{"formula": "melt-quenched amorphous SiO2–B2O3–Al2O3–MgO (75.7 mol% SiO2, 14.2 mol% B2O3, 4.1 mol% Al2O3, 5.9 mol% MgO)", "xc": "DFT (r2SCAN)", "remark": "a learned potential made the glass", "zero-frequency dielectric constant": 4.23}
{"formula": "melt-quenched amorphous Si0.73Ba0.27O1.01N0.48", "xc": "r2SCAN+rVV10", "remark": "a learned potential made the glass", "density [g/cm^3]": 3.599, "Young modulus [GPa]": 82.7, "average cation CN": 4.92, "average bond length d_avg [angstrom]": 2.160, "formation energy [eV per atom]": -2.45}
{"formula": "melt-quenched amorphous Si0.39Al0.3La0.19Ta0.12O1.32N0.33", "xc": "hybrid DFT (HSE06)", "remark": "a learned potential made the glass", "calculated energy gap including band tails [eV]": 4.41}
{"formula": "amorphous Ge33Se51Te16", "xc": "r2SCAN with HSE06's shift", "remark": "a learned potential made the glass; this method failed a lab check: Tauc gap, between like materials", "calculated Tauc gap [eV]": 1.12}